Simulation summary

Q: What does DFT (LDA) give for antifluorite K2O [Fm-3m]?
A: The calculated band gap is 2.02 eV.

Q: What does DFT-PBEsol give for CuZnInSe3 [Cm, no. 8]?
A: The B_0 is 63 GPa.

Q: What does HSE06+D3(BJ) give for PTeS2 [P1]?
A: The calculated band gap is 1.51 eV.

Q: What does TM give for AgNi4Zn5 [P4/mmm, no. 123] (remark: doubtful: it includes the strain energy of another functional's geometry)?
A: The formation energy is -0.23 eV/atom.

Task: estimate the PET-OMAD-S (machine-learned potential) result for CaPdPtGe2 [I-4m2, no. 119].
Answer: softest optical mode frequency at q = 0 (negative if unstable) 64.34 1/cm

Q: What does vdW-DF2 give for BaRh2GeAs [I4mm, no. 107]?
A: The average DOS within approximately ±0.2 eV of the Fermi level is 0.579 states/eV per atom.

Q: What does r2SCAN+SOC give for WMo3Te8 [Imm2] (+3% biaxial strain in the (010) plane)?
A: The calculated band gap is 0.46 eV.

Q: What does vdW-DF3-opt2 give for Ta2CSi [Pmc2_1, no. 26]?
A: The average volume per atom is 13.9 Å3/atom.

Task: estimate the PET-MAD-S 1.6 (machine-learned potential) result for In2GaAlAs4 [Pmm2].
Answer: formation energy -0.44 eV/atom

Q: What does DFT-r2SCAN give for ordered Cd0.6Zn0.4Te [R3m, no. 160] (+3% uniaxial deformation along [11-20], cell otherwise fixed)?
A: The softest optical mode frequency at q = 0 (negative if unstable) is 23.25 1/cm.

Task: estimate the SOGGA result for MgScPdNi [F-43m].
Answer: average DOS within approximately ±0.2 eV of the Fermi level 0.643 states/eV per atom and avg. Fermi velocity v_F 5.447 10⁵ m/s

Task: estimate the DFT-HSE06 result for SnSi3 [Imm2].
Answer: length of lattice vector a 4.027 angstrom, b-axis length 13.26 angstrom, unit-cell parameter c 6.984 angstrom, density ρ 3.616 g/cm^3, average nearest-neighbor distance 2.416 angstrom and shortest bond length from Si to its first coordination sphere 2.372 angstrom

Task: estimate the DFT-HSE06 result for BaZn2GaSn [I4mm, no. 107].
Answer: average DOS within approximately ±0.2 eV of the Fermi level 0.267 states/eV per atom

Task: estimate the r2SCAN+D3(BJ) result for NbTe2Br2 [P-1, no. 2] (biaxial ε_∥ = +3%, (001) plane).
Answer: softest optical mode frequency at q = 0 (negative if unstable) 50.60 1/cm

Task: estimate the DFT-r2SCAN result for TaMo3 [Immm, no. 71].
Answer: average volume per atom 16.1 Å3/atom

Task: estimate the MACE-MPA-0 (machine-learned potential) result for CrAu8 [I4/mmm, no. 139].
Answer: B_0 135 GPa

Q: What does DFT-PBEsol give for Ba2GeS4 [P2_1/m, no. 11]?
A: The formation energy is -1.53 eV/atom.

Task: estimate the WC result for ScIn2AlN4 [Cmmm] (remark: doubtful).
Answer: hole conductivity effective mass (directional harmonic mean) 0.453 m₀

When BaSiO3 (P212121) is measured, the formation enthalpy is -1597 kJ/mol (298 K).
Task: estimate the DFT-r2SCAN result for cubic perovskite BaSiO3 [Pm-3m].
Answer: formation energy -2.72 eV/atom

Task: estimate the DFT-HSE06 result for CaIr2B2 [Fddd, no. 70] (in the SrIr2B2 lattice).
Answer: average DOS within approximately ±0.2 eV of the Fermi level 0.106 states/eV per atom

Q: What does r2SCAN+D3(BJ) give for Ge4AsP3Se4 [P1, no. 1]?
A: The density ρ is 4.478 g/cm^3, the average nearest-neighbor distance is 2.344 angstrom, the length of lattice vector a is 6.082 angstrom, the b-axis length is 7.480 angstrom, the unit-cell parameter c is 7.641 angstrom and the average distance between As and its 3 nearest neighbours is 2.432 angstrom.

Task: estimate the DFT-PBEsol result for BaSrBi2S5 [Cm, no. 8] (remark: without LO-TO splitting).
Answer: highest phonon wavenumber at q = 0 (without LO–TO splitting) 271 1/cm

Task: estimate the DFT (LDA) result for TaPd5 [Cmmm].
Answer: average DOS within approximately ±0.2 eV of the Fermi level 0.533 states/eV per atom

Q: What does PBEsol+SOC give for CoS (cobalt(II) sulfide) [P6_3/mmc, no. 194] (in the TaS lattice)?
A: The average DOS within approximately ±0.2 eV of the Fermi level is 2.089 states/eV per atom, the maximum atom-resolved spin moment is 1.458 Bohr magnetons and the largest orbital moment magnitude on any atom is 0.171 Bohr magnetons.